amorphous HfO2 between Pt(111) electrodes, O atom (bonded to 1 H at 0.99 Å and 3 Hf at 2.23 to 2.66 Å; bonded to the added H; 2.8 Å into the amorphous HfO2 from the electrode's outer plane) at H on O's site (1.9 Å into the amorphous HfO2 from the electrode's outer plane) in a stack / r2SCAN ΔSCF (remark: atoms' shifts narrowly missed their lab check; one small model of the interface; the stack has a lower, rebuilt form; includes a wider rearrangement of the stack; atoms move off their sites; the shift's zero is unsure by a few tenths of an eV) / E_B(O 1s) − ⟨E_B⟩(O 1s in defect-free amorphous HfO₂, 3–5.5 Å from the metal) 0.97 eV
clean hexagonal La₂O₃(0001), surface O atom (bonded to 3 La, and to Si of the adsorbate; 0.5 Å above the adsorbate-free surface's top heavy atom) beside reacted SiH2Cl2 (split into ClH2Si (on La and O) and Cl (on La)), areal coverage of 0.83 per square nanometer / r2SCAN ΔSCF on r2SCAN+rVV10 geometries (remark: its lab check passed, but had no case like this; the substrate's O line converged slowly; other products may be lower; a little less sure, as it converged slowly) / binding energy offset of the oxygen 1s photoemission peak from the substrate's own peak 2.37 eV / final-state (screening) contribution to the O 1s binding energy shift from the substrate line 0.94 eV
F-terminated m-HfO₂(-111) (18.3 F nm⁻²), O atom (bonded to O, and to Hf of the surface) of intact adsorbed O3, areal coverage of 0.76 per square nanometer / HSE06 ΔSCF on r2SCAN+rVV10 geometries (remark: not checked against measurements; the surface is metastable, as it has a lower form; less sure, as electrons probably drifted into a level that the hole pulls down) / O 1s binding energy shift relative to O bonded to O in gas-phase O₃ -0.91 eV
c-In₂O₃, Zr_In–Al_In pair, charge +1, on the In site with 6 O at 2.18 Å and the In site with 6 O at 2.13 to 2.23 Å, atom: O with 1 Al at 2.03 Å, 1 Zr at 2.08 Å and 2 In at 2.30 to 2.32 Å, 2.0 Å from the defect / PBEsol ΔSCF on r2SCAN geometries (remark: such values missed their lab check) / E_B(O 1s) − E_B(O 1s, perfect crystal) 0.37 eV
α-cristobalite SiO₂(101) slab with a surface Cl density of 4.9 atoms/nm², O atom (in O3; bonded to O, and to Cl of the surface) of reacted O3 (turned into ClO3 (with Cl from the slab, on Si)), areal coverage of 0.61 per square nanometer / PBEsol ΔSCF on r2SCAN+rVV10 geometries (remark: not checked against measurements; other products may be lower; less sure, as electrons probably drifted into a level that the hole pulls down) / O 1s binding energy shift relative to O bonded to O in gas-phase O₃ -0.58 eV
C-type Sc₂O₃, Va_Sc–Zr_Sc pair, charge -2, on the Sc site with 6 O at 2.12 Å and the Sc site with 6 O at 2.08 to 2.16 Å, atom: O with 2 Sc at 2.02 to 2.03 Å and 1 Zr at 2.06 Å, 2.1 Å from the defect / HSE06 ΔSCF on r2SCAN geometries (remark: such values missed their lab check) / E_B(O 1s) − E_B(O 1s, perfect crystal) -0.78 eV
In-Ga-Zn oxide (amorphous, 1:4:1 metal atomic ratio), O atom (neighbours Ga at 1.80 Å (which has 4 O), Ga at 1.81 Å (4 O), Ga at 2.00 Å (4 O); 2.34 Å from the defect) at interstitial H (charge -1; as H on metal; nearest metals Ga at 1.6 Å, Zn at 1.8 Å, Ga at 2.8 Å, Ga at 2.9 Å and Ga at 3.0 Å) / HSE06 ΔSCF on r2SCAN geometries (remark: not checked against measurements; a learned potential made the glass; usually not the lowest form at this charge; without the cell's charged background, about 0.2 eV higher per unit of positive charge) / E_B(O 1s) − ⟨E_B(O 1s, defect-free film)⟩ -0.14 eV
(001)Si/HfO₂ structure, O atom (bonded to 1 H at 0.96 Å and 2 Hf at 2.11 to 2.19 Å; bonded to the added H; 2.3 Å into the amorphous HfO2 from the interface) at an O vacancy with added 2 H (charge +2; 1.4 Å into the amorphous HfO2 from the interface) in a stack / r2SCAN ΔSCF on HSE06 geometries (remark: atoms' shifts narrowly missed their lab check; one small model of the interface; the passivant doesn't stay bonded at the defect) / ΔBE(O 1s) vs. the interior mean of defect-free amorphous HfO₂ 2.03 eV